{"compound": "hydroxylated monoclinic ZrO2(001) surface with a bridging OH density of 7.5 nm⁻²", "system": "reaction O-H* + MoO2Cl2 → O-MoO2Cl* + HCl (first ligand exchange), 1.07 nm² cell", "method": "r2SCAN+rVV10", "remark": "this method missed its lab check on barriers", "activation energy with respect to the adsorbed reactant [eV]": 1.76, "TS energy vs. separated reactants [eV]": -0.31, "reverse activation barrier with an intermediate as starting state [eV]": 1.46}
{"compound": "amorphous SiO2 with a surface OH concentration of 4.1 × 10¹⁴ cm⁻²", "system": "etch step (*O)SiF3 + PF3(g) → *OPF2 + SiF4(g) (PF3 breaking the last Si-O back bond; once the site has reacted with 2 HF), at the Si that starts bonded to F at 1.56, F at 1.57, F at 1.57 and O at 1.60 Å, whose 1.60 Å bond breaks, 1.45 nm² cell", "method": "HSE06-D3(BJ)//r2SCAN+rVV10", "remark": "one patch of a glass that a learned potential made; one site of one small amorphous model; the surface is metastable, as it has a lower form", "computed band gap of the thin slab before the reaction step, including surface states [eV]": 7.52, "slab valence band maximum (VBM) including surface states, relative to vacuum, before reaction [eV]": -9.15, "E_LUMO − E_vac of the slab before reaction [eV]": -1.62, "computed HOMO–LUMO gap of the thin slab at the transition state, including surface states [eV]": 5.57, "computed thin-slab band gap including surface states after the reaction step and removal of any gaseous product [eV]": 6.10, "vacuum-aligned highest occupied level of the product slab, free of gaseous products [eV]": -7.90}
{"compound": "H at an interstitial site in amorphous In-Ga-Sn oxide (In:Ga:Sn = 4:1:1 at. ratio)", "system": "155-atom sample no. 1", "method": "DD-PBE0 + transition-state theory with r2SCAN prefactors", "remark": "a learned potential made the glass; the activation energy is too high, to judge by measurements", "activation energy Ea for diffusion of the defect with charge +1 between 100 and 400 °C [eV]": 1.31, "log D0 (base 10, D0 in cm²/s) from the Arrhenius relation D = D0 exp(-Ea/kT), q = +1, 100 to 400 °C": -1.9}
{"compound": "gas-phase reaction Si(CH2SiMe3)(OMe)3 → Si(OMe)3 + CH2SiMe3", "method": "PBE0-D3(BJ)", "ΔH_diss(298 K) of the bond [kJ/mol]": 397.5, "ΔS(298 K, 1 bar) for the reaction [J/(mol K)]": 210}
{"compound": "otherwise H-covered Si(001)-2×1, strained by −3.0% in its plane", "system": "reaction Cl* + H* → HCl(g) (recombinative desorption; both atoms leave one Si atom) with both atoms from the first of two neighbouring top atoms that aren't dimerised (SiH-Cl and SiH-H), 2.22 nm² cell", "method": "transition-state theory on ωB97M-V//r2SCAN+rVV10", "remark": "r2SCAN+rVV10 missed its lab check on barriers", "log10[k(400 °C)/s⁻¹]": -7.2, "log10[k(600 °C)/s⁻¹]": -2.3, "log10[k(800 °C)/s⁻¹]": 0.7, "log10[k(1000 °C)/s⁻¹]": 2.8}
{"compound": "Ge", "system": "substitutional strontium", "method": "HSE06", "remark": "an unsure finite-size correction; not converged with the cell's size; a charge may not be stable; this method missed its lab check on levels", "ZPL position for electron capture by a center of charge -1 [eV]": 0.41}
{"compound": "the reaction Mo(CH3NCH2)* → Mo* + CH3NCH2* on Mo(110)", "method": "RPBE//rev-vdW-DF2", "Ea from the adsorbed reactant [eV]": 0.47}
{"compound": "monoclinic HfO2", "space_group": "P21/c, monoclinic", "system": "gold dopant on a hafnium site, net spin 0 μB at charge -3 and 1 μB at charge -4", "method": "HSE06", "remark": "it has rearranged away from the named sites; one charge is never the lowest (negative U)", "(−3/−4) transition level above the valence band [eV]": 5.49, "(−3/−4) transition level below the conduction band [eV]": 0.23}